First-principles data

Calculations on As on Ga's site near the interface of Al2O3 on cation-terminated In0.5Ga0.5As(001) (0.6 Å into the In0.5Ga0.5As from interface 1, the upper cation-terminated (001) face of In0.5Ga0.5As against Al2O3) with HISS (remark: one site in one model; a metastable level in HSE06; the same calculation in HSE06 missed its lab check) yield a thermodynamic charge-state transition energy (+2/+1) from the valence band top of In0.5Ga0.5As of 0.72 eV and a thermodynamic charge-state transition energy (+1/0) from the valence band top of In0.5Ga0.5As of 0.45 eV.